Compound; Symmetry; System; Theory; Remark; Result
W at the coincidence heterointerface of Cu(111) on Si-terminated 3C-SiC(111); -; area per solute 0.72 nm², supercell with 13:9 surface cells, rotation angle 13.9°, in-plane strains in SiC of -1.4% and -1.4%; RPBE; "the same calculation in r2SCAN missed its lab check; an idealized interface, with no sites tried inside the SiC; the conductor would break within itself first"; Rice-Wang change in the work of separation per solute atom (negative if embrittling) (solute on the Cu fracture surface) 0.90 eV
α-Ga₂O₃ (R-3c) containing 2.6×10²¹ cm⁻³ substitutional Ge on Ga sites (6.25% site fraction); -; non-SOC calculation, ordered array of neutral impurities, host at its undoped r2SCAN lattice constants; r2SCAN meta-GGA; not checked against measurements; calculated band gap of the undoped host 3.513 eV
clean Ag(111) single-crystal surface; -; ordered monolayer of the alcohol C12H26O (R-OH → RO* + ½ H2, R = dodecyl), Γ = 5.56 molecules nm⁻², 2/cell; rev-vdW-DF2; this kind of calculation missed its lab check; monolayer thickness (from the uncoated surface's top atom to the molecules', not counting H) 15.0 Å
gas-phase intermediate on the protolysis route from W(NH₂)₃Cl₂ + NH₃ to W(NH₂)₄Cl + HCl; -; doublet, whose only reacting bonds are the old H-N and the new W-N, off the path; ωB97M-V//ωB97X-D3(BJ); "not checked against measurements; strong spin-orbit coupling is left out"; enthalpy at 298 K relative to the separated reactants 3.6 kJ/mol
vapor-phase conversion of PtCl₂(CO) into PtH(PH₂)Cl₂(CO) via PH₃ oxidative addition; -; -; transition-state theory with Eckart tunneling on ωB97M-V//ωB97X-D3(BJ); "this method missed its lab check on rates; in ωB97M-V at 300 °C it's limited by collisions, so only an upper bound; overstated, as the saddle lies below the reactants; may be far slower at low pressure; the pair may be trapped as a complex"; "log10 of the rate constant in cm³ molecule⁻¹ s⁻¹ (100 °C, high-pressure limit) -9.4; log10 of the rate constant in cm³ molecule⁻¹ s⁻¹ (200 °C, high-pressure limit) -9.3; log10 of the rate constant in cm³ molecule⁻¹ s⁻¹ (300 °C, high-pressure limit) -9.3; log10 of the rate constant in cm³ molecule⁻¹ s⁻¹ (400 °C, high-pressure limit) -9.3"
hexagonal lanthanum sesquioxide; -; nearest-neighbor Oᵢ–Oᵢ pair, charge -1, spin 1/2, about C1 symmetry, nucleus: La with 8 O at 2.34 to 2.87 Å, 2.71 Å from the atom with the most spin; HSE06 hybrid DFT; this charge is never the stable one; "net spin on the atom (in its Voronoi cell) -0.005 electrons; net d spin on the atom (in its PAW sphere) -0.004 electrons"
ordered Hf₀.₅Zr₀.₅O₂; Pc, monoclinic; nearest-neighbor Sr_Hf–V_O pair, polar orthorhombic phase, Hf and Zr in alternate (001) planes, charge -1, spin 1/2, on the O site with 2 Hf and 1 Zr at a mean 2.11 Å, about C1 symmetry, nucleus: O with 2 Hf at 2.03 to 2.23 Å and 1 Zr at 2.15 Å, 4.03 Å from the atom with the most spin; PBEsol on HSE06 geometries; -; "isotropic ¹⁷O hyperfine coupling a -6.06 MHz; axial ¹⁷O hyperfine coupling b (A∥ = a + 2b) -1.60 MHz; quadrupole coupling eQVzz/h of ¹⁷O 1.43 MHz; net spin on the atom (in its Voronoi cell) 0.033 electrons"
Zr diffusion along the Σ3 (112)[1-10] symmetric tilt grain boundary in fcc Cu; -; -; GGA-PBEsol; the same calculation in r2SCAN missed its lab check; segregation energy from its most stable site in bulk Cu (negative if bound) -0.65 eV